DFT results

* isolated neutral N–Ta atom pair, lowest electronic state found, positive when Ta carries the partial positive charge: scalar-relativistic r²SCAN dipole moment (0.2 Å apart) 1.27 D, dipole moment (0.25 Å apart) 1.42 D, dipole moment (0.3 Å apart) 1.32 D, dipole moment (0.35 Å apart) 0.63 D, dipole moment (0.4 Å apart) -0.10 D, dipole moment (0.45 Å apart) -0.32 D
* the reaction HCl* → Cl* + H* on Ru/Si-terminated CsCl-type RuSi(110): optB88-vdW//rev-vdW-DF2 (remark: the same calculation in rev-vdW-DF2 missed its lab check) activation barrier from the adsorbed reactant 0.08 eV, energy of the transition state relative to the gas-phase reactant -0.17 eV
* the gas-phase dissociation Sn(OAc)2 → Sn(OAc) + OAc: PBE0-D3(BJ)//ωB97X-D3(BJ) (remark: not checked against measurements) bond dissociation energy at 0 K 3.97 eV
* gaseous BCl2(SMe), name: dichloro(methanethiolato)borane: binary-encounter-Bethe (BEB) theory on Hartree-Fock orbitals with an ωB97M-V threshold (remark: not checked against measurements) electron-impact ionization rate coefficient (Maxwellian electrons, kT = 2 eV) 2.7e-16 m³/s, electron-impact ionization rate coefficient (Maxwellian electrons, kT = 3 eV) 2.5e-15 m³/s, electron-impact ionization rate coefficient (Maxwellian electrons, kT = 5 eV) 1.7e-14 m³/s, electron-impact ionization rate coefficient (Maxwellian electrons, kT = 10 eV) 9.4e-14 m³/s
* Cu (space group Fm-3m, cubic), tin as a solute on the (111) face, unreconstructed vicinal (557) surface, A-type steps, terrace width 12.4 Å, one Sn per 7.6 Å of step length, relative to Sn substituting for a surface Cu atom at the terrace center: r²SCAN+rVV10 on rescaled PBEsol geometries (remark: not checked against measurements; sensitive to the k-mesh) site energy (in place of a step-edge Cu atom) -0.20 eV, site energy (in place of a top-layer Cu atom at the step's foot) 0.40 eV, site energy (attached to the step as an adatom, with the extra Cu atom at the bulk's energy) 0.03 eV, site energy (as an adatom on the terrace, with the extra Cu atom at the bulk's energy) 0.79 eV
* amorphous phase of In-Ga-Zn-O with 1:3:2 cation stoichiometry, O atom (neighbours Ga at 1.85 Å (which has 4 O), Ga at 1.85 Å (4 O), Zn at 1.89 Å (3 O); 2.84 Å from the defect) at an O vacancy (charge 0; the missing O was bonded to 2 Ga and 1 Zn; nearest metals Ga at 1.5 Å, Ga at 1.8 Å, Zn at 2.7 Å, Ga at 3.4 Å and Zn at 3.5 Å): LAK ΔSCF on r²SCAN geometries (remark: not checked against measurements; a learned potential made the glass) core-level O 1s binding-energy shift (relative to its element's mean in the defect-free film) 0.78 eV
* gas-phase reaction Al(CH3CH(CH2)CH3)2I → Al(CH3CH(CH2)CH3)(CH3CHCH2)I + CH3: a collision-limit estimate on ωB97M(2)//PBE0-D3(BJ) with Lindemann falloff (remark: not checked against measurements) log10 of an upper bound on the rate constant in s⁻¹ (300 °C, in 100 Pa of N2) -11.0
* gas-phase reaction SiH3(SiMe3) → SiH3 + SiMe3: PBE0-D3(BJ) Si-Si distance to the leaving ligand in the reactant 2.347 Å, total Wiberg-Mayer bond order to the leaving ligand 0.94, relaxed force constant of the bond that breaks 164 N/m, electronic dissociation energy to unrelaxed fragments 328 kJ/mol
* alpha-quartz O2Si, N_{O}–Mg_{Si} complex, charge -1, spin 1, about C1 symmetry, nucleus: O with 1 Si at 1.56 Å and 1 Mg at 1.86 Å, 2.85 Å from the atom with the most spin: r²SCAN on HSE06 geometries quadrupole coupling eQVzz/h of ¹⁷O -2.22 MHz, net spin on the atom (in its Voronoi cell) 0.054 electrons
* pristine am-InGaZnO4 surface, surface O atom (bonded to 2 Ga and Zn; 3.1 Å below the surface's top heavy atom): r²SCAN on r²SCAN+rVV10 geometries (remark: one small patch, and a learned potential made the glass) Bader charge of O (ground state) -1.27 e, Bader charge of O (with the core hole, counting its charge) -0.78 e
* wurtzite GaN, V_{N}–Si_{Ga} complex, overall spin moment 1 μB when the defect charge is +3, 0 μB when it is +2, metastable arrangement when it is +3: HISS + one-dimensional multiphonon theory with HSE06 coupling (remark: one charge is never the lowest (negative U); the pair isn't bound at some charges; the repulsion is overstated; depends on where the coupling is taken; such values missed their lab check badly, and real capture can be far faster) direct multiphonon capture cross-section at 300 K (hole capture at charge +2) 1.8e-21 cm²
* amorphous In-Zn-O with In:Zn = 1:2, O atom (bonded to 1 In and 3 Zn; 3.65 Å from the defect) at interstitial H (charge -1; as H on metal; nearest metals Zn at 1.7 Å, Zn at 1.7 Å, Zn at 1.8 Å, Zn at 2.8 Å and In at 3.2 Å): r²SCAN (remark: such values missed their lab check; a learned potential made the glass; it may ionize in a larger cell; usually not the lowest form at this charge) quadrupole coupling C_Q of ¹⁷O -3.08 MHz, field-gradient asymmetry η 0.32